Computed values

When Ca2MnPt4Ge3 (P-4m2) is calculated with r²SCAN, the volume is 18.7 Å³/atom.